Simulation summary

With r2SCAN+rVV10, we obtain for TlCs$_2$Sb (#11) a cell volume per atom of 48 Å³/atom. Calculations on Ag$_2$LiPO$_4$ (#82) with DFT-r2SCAN yield an effective mass of holes in the a–b plane of 2.2 mₑ and a hole effective mass along c of 8.5 mₑ. With r2SCAN+rVV10, we obtain for Tl$_{12}$K$_2$O$_7$ (#147) a cell volume per atom of 23 Å³/atom. Calculations on BaLaMgSbO6 (F-43m) with DFT-r2SCAN yield a shortest Sb–O distance of 1.97 Å, a shortest Mg–O distance of 2.05 Å, a shortest Ba–O distance of 2.84 Å and a shortest La–O distance of 2.84 Å. With DFT-HSE06, we obtain for Pb2HfTiO6 (I4mm) a calculated band gap E$_g$ of 3.4 eV. With DFT-r2SCAN, we obtain for Co$_4$ZnAgSe$_8$ (#216) (remark: metallic, and in good metals electrons carry most of the heat) a Pugh ratio (K/G) of 3.15, a v$_l$ of 4.50 km/s, a shear wave velocity of 2.12 km/s, a mean sound velocity v$_m$ of 2.39 km/s, a Debye temperature of 268 K and a minimum lattice thermal conductivity of 0.69 W/m-K. Calculations on Mo$_2$ScO$_6$ (#4) with r2SCAN+U yield a formation energy from the elements of -2.5 eV atom⁻¹. With r2SCAN+rVV10 shifted to the HSE06 gap, we obtain for CsCrSnSe4 (Pm) a refractive index in the long-wavelength limit of 2.65, an electronic contribution to the dielectric constant of 7.04, an index of refraction at 589 nm of 2.96, a Δn (long-wavelength limit) of 0.356, a Δn at 589 nm of 0.426 and an absorption threshold for vertical transitions at α = 1 μm⁻¹ of 1.56 eV. Calculations on Ga$_2$Fr$_2$As$_2$O (#12) with r2SCAN+rVV10 yield a m*$_{DOS}$ (electrons) of 0.74 mₑ, a conduction band effective density of states N$_c$ at 300 K of 1.6e+19 cm⁻³, an energy distance from the lowest conduction band to the next of 0.99 eV, an effective mass (holes) of 2.0 mₑ, a density of states effective mass of holes of 5.2 mₑ and an effective DOS N$_v$ (T = 300 K) of 3e+20 cm⁻³. With DFT-r2SCAN, we obtain for LaNiAuGa2 (P4/nmm) a width of the photon-energy range with hyperbolic dispersion of 0.00 eV and an average interband ε₂ between 800 and 2500 nm of 38. Calculations on Y2Pd2Si3 (Cmcm) with DFT-r2SCAN yield an average QTAIM atomic volume of Y of 15.0 Å³, an average QTAIM atomic volume of Pd of 19.2 Å³ and an average QTAIM atomic volume of Si of 19.3 Å³. Calculations on TaCuZnGa (Pmmm) with DFT-r2SCAN yield an electric field gradient (EFG) V$_{zz}$ at tantalum nuclei of 5.01 ×10²¹ V/m², a Ta-site field-gradient asymmetry parameter of 0.18, a size of the Ta NMR quadrupolar coupling C$_Q$ of 384 MHz, a highest pure quadrupole resonance frequency of tantalum of 82.0 MHz, an electric field gradient (EFG) V$_{zz}$ at copper nuclei of 4.09 ×10²¹ V/m² and a Cu-site field-gradient asymmetry parameter of 0.15. Calculations on Al$_5$GaBa$_5$ (#187) with DFT-r2SCAN yield a shortest Al–Al distance of 2.71 Å, a shortest Ba–Al distance of 3.48 Å and a shortest Ba–Ga distance of 3.48 Å. With DFT-r2SCAN, we obtain for PuY$_2$CeO$_8$ (#47) a formation energy from the elements of -3.5 eV atom⁻¹. Calculations on Sb$_4$As$_2$Se$_3$ (#12) with DFT-HSE06 yield a calculated band gap E$_g$ of 0.1 eV. With DFT-r2SCAN, we obtain for Ir7Pt (Fm-3m) a shortest Ir–Ir distance of 2.73 Å and a shortest Ir–Pt distance of 2.73 Å.